Computed values

| Formula | Space group | System | Method | Remark | Result |
|---|---|---|---|---|---|
| In6WO12 | R-3 | under biaxial strain of +2.4% in the (10-10) plane, other dimensions fixed | HSE06 hybrid DFT | - | mean nearest-neighbor separation 2.038 Å; minimum distance from In to its nearest neighbors 2.089 Å; maximum first-shell bond length around indium 2.338 Å |
| BaCa2Zn11 | Immm | +1.12% shear strain between [001] and [100] | r2SCAN meta-GGA | - | mean nearest-neighbor separation 2.705 Å; minimum distance from Zn to its nearest neighbors 2.562 Å; maximum first-shell bond length around zinc 3.138 Å |
| WRu2Co | R-3m | on the lattice of WMo2Co | r2SCAN meta-GGA | - | mean nearest-neighbor separation 2.721 Å; average nearest-neighbor distance at the 12-coordinate Ru site 2.766 Å |
| Mg2AlBiO6 | R3 | under biaxial strain of +1.6% in the (0001) plane, other dimensions fixed | HSE06 hybrid DFT | - | mean nearest-neighbor separation 1.989 Å; minimum distance from Mg to its nearest neighbors 2.049 Å; maximum first-shell bond length around magnesium 2.186 Å |
| LiSc2Ni | P4/mmm | on the lattice of MgSc2Ni | r2SCAN meta-GGA | - | mean nearest-neighbor separation 2.834 Å; average nearest-neighbor distance at the 12-coordinate Li site 3.241 Å |
| HfZr2S3Te3 | Cm | under biaxial strain of +2.4% in the (001) plane, other dimensions fixed | r²SCAN+D3(BJ) | - | mean nearest-neighbor separation 2.661 Å; minimum distance from S to its nearest neighbors 2.497 Å; maximum first-shell bond length around sulfur 2.632 Å |
| WMoSSe2Te | P3m1 | under biaxial strain of +2% in the (0001) plane, other dimensions fixed | r²SCAN+D3(BJ) | - | mean nearest-neighbor separation 2.564 Å; minimum distance from Se to its nearest neighbors 2.546 Å; maximum first-shell bond length around selenium 2.550 Å |
| cinnabar-type mercury(II) selenide | - | shear strain of +2.4% between the [11-20] and [1-100] directions | r²SCAN+D3(BJ) | doubtful: two programs disagree under rev-vdW-DF2 | mean nearest-neighbor separation 2.527 Å; minimum distance from Se to its nearest neighbors 2.526 Å; maximum first-shell bond length around selenium 2.530 Å |
| Ir3Pb7 | Im-3m | using the Ir3Sn7 cell parameters | r2SCAN meta-GGA | - | mean nearest-neighbor separation 2.773 Å; mean distance between the Pb site and its first-shell neighbors 2.875 Å |
| Nb3CN2 | Immm | shear strain of +1.5% between the [010] and [001] directions | r2SCAN meta-GGA | - | mean nearest-neighbor separation 2.172 Å; minimum distance from N to its nearest neighbors 2.211 Å; maximum first-shell bond length around nitrogen 2.286 Å |
| CdZn2SeTe2 | P3m1 | +1.5% uniaxial strain along [11-20], other dimensions held | HSE06 hybrid DFT | - | mean nearest-neighbor separation 2.636 Å; minimum distance from Se to its nearest neighbors 2.594 Å; maximum first-shell bond length around selenium 2.657 Å |
| AuIF6 | R-3 | - | DFT (PBEsol) | doubtful | mean nearest-neighbor separation 2.062 Å; lattice parameter along the a axis 6.200 Å; lattice parameter c 15.19 Å |
| Lu4ZrAg5 | P4/mmm | shear strain of +1.8% between the [001] and [110] directions | r2SCAN meta-GGA | - | mean nearest-neighbor separation 3.010 Å; minimum distance from Zr to its nearest neighbors 2.972 Å; maximum first-shell bond length around zirconium 3.032 Å |
| CdHgSSe | Ima2 | under biaxial strain of +3% in the (001) plane, other dimensions fixed | r2SCAN meta-GGA | - | mean nearest-neighbor separation 2.641 Å; minimum distance from Hg to its nearest neighbors 2.635 Å; maximum first-shell bond length around mercury 2.716 Å |
| elemental tin | P6_3/mmc | - | r2SCAN meta-GGA | - | mean nearest-neighbor separation 2.838 Å; lattice parameter along the a axis 4.635 Å; lattice parameter c 15.20 Å; average nearest-neighbor distance at the 4-coordinate Sn site 2.842 Å |
| IrRu4Ag3 | P3m1 | using the IrCo4Ag3 cell parameters | DFT (PBEsol) | - | mean nearest-neighbor separation 2.597 Å; average nearest-neighbor distance at the 12-coordinate Ru site 2.625 Å |